| formula | symmetry | case | method | result |
|---|---|---|---|---|
| copper monobromide | - | 2D sheet, lattice parameters set to CuI values | LDA | lowest optical phonon at the zone centre (negative if imaginary) 16.41 cm⁻¹ |
| orthorhombic ordered Ba₀.₅Sr₀.₅TiO₃ | Amm2, No. 38 | - | CHGNet 0.3.0+D3(BJ) (machine-learned potential) | volume 13 Å³ per atom |
| rhombohedral indium chromium oxide InCrO₃ | R3c, No. 161 | +1% equibiaxial strain in (112̄0) | PET-OMat-S (machine-learned potential) | energy relative to the unstrained cell 1.993 meV/atom; mean in-plane stress, positive in tension 2.648 GPa |
| trigonal Ga₃As₂Sb | P3m1, No. 156 | - | MACE-MPA-0 (machine-learned potential) | shear modulus (Hill average) 26.39 GPa; Young's modulus (Hill average) 67.64 GPa; elastic constant C11 92.79 GPa; elastic constant C12 32.82 GPa; elastic constant C13 26.81 GPa; elastic constant C33 106.9 GPa |